Simulation summary

* corundum-type titanium(III) oxide (R-3c, #167): HSE06 hybrid DFT formation energy from the elements -3.06 eV atom⁻¹ [measured: formation enthalpy -367 kcal/mol (corundum)]
* wurtzite gallium nitride: PBE0 theoretical smallest direct gap 3.90 eV [measured: band gap 3.44 eV (direct)]
* mercury chromium sulfide (Fd-3m, #227): r²SCAN+D3 (remark: D3 may have made this false) total magnetic moment per atom 0.86 μB per atom [measured: saturation moment per atom 0.78 μB (spinel, in a saturating field, metamagnetic, spiral order in zero field)]
* nickel(II) sulfate (Cmcm, #63): r²SCAN0 formation energy from the elements -1.72 eV atom⁻¹ [measured: formation enthalpy -216 kcal/mol (298 K)]